Calculated properties

Ca3 P4 Zn2 (space group C2/m) by r2SCAN meta-GGA -> elongation of the equilibrium crystal shape 1.11, flatness of the equilibrium crystal habit 1.114, area fraction of the dominant facet family in the Wulff shape 22 %, mean surface energy of the equilibrium morphology 0.78 J m-2, E_form (5 nm NP) -0.887 eV/atom, particle sphericity from the Wulff construction 0.92
C3 Nd2 W2 (space group C2/m) by r2SCAN meta-GGA -> elongation of the equilibrium crystal shape 1.28, flatness of the equilibrium crystal habit 1.025, area fraction of the dominant facet family in the Wulff shape 50 %, mean surface energy of the equilibrium morphology 1.68 J m-2, E_form (5 nm NP) -0.059 eV/atom, particle sphericity from the Wulff construction 0.89
Ba2 In1 O4 (space group I4/mmm) by r2SCAN meta-GGA -> elongation of the equilibrium crystal shape 1, flatness of the equilibrium crystal habit 1.3, mean surface energy of the equilibrium morphology 0.685 J m-2, E_form (5 nm NP) -2.183 eV/atom
N5 Sc4 Ti1 (space group I4/mmm) by r2SCAN meta-GGA -> elongation of the equilibrium crystal shape 1.01, flatness of the equilibrium crystal habit 1, mean surface energy of the equilibrium morphology 1.322 J m-2, E_form (5 nm NP) -1.991 eV/atom, particle sphericity from the Wulff construction 0.81
Al1 Hf4 Ni15 (space group P4/mmm) by r2SCAN+rVV10 -> elongation of the equilibrium crystal shape 1, flatness of the equilibrium crystal habit 1, mean surface energy of the equilibrium morphology 2.75 J m-2, E_form (5 nm NP) -0.211 eV/atom, particle sphericity from the Wulff construction 0.94
Hf6N5 (space group C2/m) by r2SCAN meta-GGA -> elongation of the equilibrium crystal shape 1.02, flatness of the equilibrium crystal habit 1.01, area fraction of the dominant facet family in the Wulff shape 66 %, mean surface energy of the equilibrium morphology 1.663 J m-2, E_form (5 nm NP) -1.546 eV/atom, particle sphericity from the Wulff construction 0.82
Se2 Tl1 Y1 (space group R-3m) by r2SCAN+rVV10 -> elongation of the equilibrium crystal shape 1, flatness of the equilibrium crystal habit 1.671, area fraction of the dominant facet family in the Wulff shape 51 %, mean surface energy of the equilibrium morphology 0.46 J m-2, E_form (5 nm NP) -1.491 eV/atom, particle sphericity from the Wulff construction 0.85
Mg1 N6 Ti5 (space group C2/m) by r2SCAN meta-GGA -> elongation of the equilibrium crystal shape 1, flatness of the equilibrium crystal habit 1, mean surface energy of the equilibrium morphology 1.445 J m-2, E_form (5 nm NP) -1.707 eV/atom, particle sphericity from the Wulff construction 0.81